We ran HSE06 on a neutral O vacancy (next to 2 H) in CaH4SeO6 [C2/c] (24-atom cell, from the pure elements) and found that its E_f is 3.6 eV.
We ran mBEEF on a neutral hydrogen interstitial in PdAu14In [No. 38] (32-atom cell, from the pure elements) (remark: doubtful: it includes the strain energy of another functional's geometry) and found that its E_f is 0.6 eV.
We ran PBEsol on a neutral indium monovacancy (next to 2 As and 2 P) in In5N2PAs2 [No. 44] (30-atom cell, from the pure elements) and found that its E_f is 2.7 eV.
We ran SevenNet-0 (machine-learned potential) on a neutral O interstitial in Al5AsSb4 [Imm2] (50-atom cell, from the pure elements) and found that its E_f is -2.7 eV.
When a neutral sulfur monovacancy in Y8GeAs4S3 [No. 166] (32-atom cell, from the pure elements) is calculated with PBEsol, the E_f is 4.7 eV.
When a neutral boron interstitial in LaPtAs [No. 194] (24-atom cell, from the pure elements) is calculated with OFR2 (remark: doubtful: it includes the strain energy of another functional's geometry), the E_f is 1.8 eV.
When a neutral Ru vacancy in Ta3Ru2Al [P4/mmm] (24-atom cell, from the pure elements) is calculated with r²SCAN, the E_f is 2.5 eV.
We ran PBEsol on a neutral zinc monovacancy in PdCuZnAl [No. 99] (32-atom cell, from the pure elements) and found that its E_f is 1.4 eV.
When a neutral vanadium-on-titanium antisite in Ti2VC [No. 194] (32-atom cell, from the pure elements) is calculated with LDA (remark: doubtful: it includes the strain energy of another functional's geometry), the E_f is 0.2 eV.
We ran rVV10 on a neutral sulfur monovacancy (site 2 of 5) in ordered GaSe0.375S0.625 [No. 1] (32-atom cell, from the pure elements) and found that its E_f is 3.0 eV.
When a neutral lithium monovacancy in alpha-LiMgN [No. 216] (48-atom cell, from the pure elements) is calculated with LDA (remark: doubtful: it includes the strain energy of another functional's geometry), the E_f is 2.2 eV.
When a neutral iridium self-interstitial in BaIrPdIn2 [No. 129] (30-atom cell, from the pure elements) is calculated with PET-OMAD-S (machine-learned potential), the E_f is 1.3 eV.
When a neutral Nb vacancy in NbMn4In [F-43m] (24-atom cell, from the pure elements) is calculated with PET-OMat-S (machine-learned potential), the E_f is 3.7 eV.
When a neutral antimony-on-indium antisite (site 3 of 5) in In5Ga2As2Sb5 [No. 160] (42-atom cell, from the pure elements) is calculated with r²SCAN, the E_f is 1.8 eV.
When a neutral oxygen monovacancy in La2Y2O [No. 123] (30-atom cell, from the pure elements) is calculated with HSE06 (remark: doubtful: it includes the strain energy of another functional's geometry), the E_f is 6.1 eV.
We ran HSE06 on a neutral oxygen monovacancy in Ba2MgPtO6 [No. 225] (30-atom cell, from the pure elements) (remark: doubtful: it includes the strain energy of another functional's geometry) and found that its E_f is 0.3 eV.
We ran HSE06 on a neutral silver monovacancy (site 3 of 3) in Ag5Al [No. 65] (36-atom cell, Ag-rich) (remark: doubtful: it includes the strain energy of another functional's geometry) and found that its E_f is 0.8 eV.
When a neutral selenium-on-sulfur antisite (site 4 of 5) in Mg2Pb5S5Se2 [No. 8] (42-atom cell, from the pure elements) is calculated with LDA (remark: doubtful: it includes the strain energy of another functional's geometry), the E_f is 0.2 eV.
When a neutral sulfur monovacancy (site 2 of 4) in InGa7Se4S4 [No. 6] (32-atom cell, from the pure elements) is calculated with r2SCAN+D3(BJ)-ATM, the E_f is 3.5 eV.
When a neutral Sn vacancy in ZrSnPtS6 [Cm] (36-atom cell, from the pure elements) is calculated with PET-OMat-S (machine-learned potential) (remark: doubtful: it includes the strain energy of another functional's geometry), the E_f is 3.4 eV.
We ran r2SCAN+D3(BJ) on a neutral boron interstitial in VGe2 [No. 139] (27-atom cell, V-rich) and found that its E_f is 1.0 eV.
When a neutral hafnium self-interstitial in HfNb5C4 [No. 2] (30-atom cell, from the pure elements) is calculated with PET-OMAD-S (machine-learned potential) (remark: doubtful: a label or description may not fit the structure that was computed), the E_f is 5.3 eV.
When a neutral N vacancy in Mn2RuC6N6 [P-31m] (30-atom cell, from the pure elements) is calculated with r2SCAN+rVV10 (remark: doubtful: it includes the strain energy of another functional's geometry), the E_f is 4.6 eV.
We ran LDA on a neutral lanthanum monovacancy (next to 4 Ge and 2 I) in La6Ge3I5 [No. 2] (28-atom cell, from the pure elements) (remark: doubtful: it includes the strain energy of another functional's geometry) and found that its E_f is 4.9 eV.